Calculated properties

BaAl3Ge (space group I4mm); DFT-r2SCAN; mean Bader basin volume (Ba): 26.4 Å³; mean Bader basin volume (Al): 18.7 Å³; mean Bader basin volume (Ge): 32.9 Å³